half-Heusler LiInGe (F-43m), (110) surface; PET-MAD; ΔE_ads of undissociated H2O (relaxed and computed with an ML potential) -0.80 eV